crystal	symmetry	functional	result
intermetallic Ca2Cu2Zn	C2/c	r²SCAN	interband ε2 (3 eV) 4.4; interband ε2 (5 eV) 4.1
LaCuPO	P4/nmm	r²SCAN	interband ε2 (3 eV) 3.8; interband ε2 (5 eV) 5.0
ordered ZnGa0.25Al1.75	P-3m1	r²SCAN	interband ε2 (0.5 eV) 209; interband ε2 (0.75 eV) 79; interband ε2 (1 eV) 48; interband ε2 (1.25 eV) 39; interband ε2 (1.5 eV) 33; interband ε2 (2 eV) 28
intermetallic YCo3Ga2	P6/mmm	r²SCAN	interband ε2 (0.5 eV) 92; interband ε2 (0.75 eV) 52; interband ε2 (1 eV) 41; interband ε2 (1.25 eV) 30; interband ε2 (1.5 eV) 28; interband ε2 (2 eV) 20